Computed values

dicalcium cuprate (Immm), +2% equibiaxial strain in (100) by DFT (r2SCAN) -> longest center-to-vertex distance in the Ca coordination polyhedron 2.517 Å, ε$_{⊥}$ (normal to the (100) plane) -0.832 %
Ca2ZrSnN4 (P2/m), at 4 GPa by hybrid DFT (HSE06) -> longest center-to-vertex distance in the Ca coordination polyhedron 2.473 Å, volume strain ε$_{V}$ -2.269 %
Ca3SiO (Imma) by hybrid DFT (HSE06) -> longest center-to-vertex distance in the Ca coordination polyhedron 2.362 Å
KCaBr3 (Cmcm), -0.75% biaxial strain in the (001) plane by hybrid DFT (HSE06) -> longest center-to-vertex distance in the Ca coordination polyhedron 2.917 Å, ε$_{⊥}$ (normal to the (001) plane) 0.462 %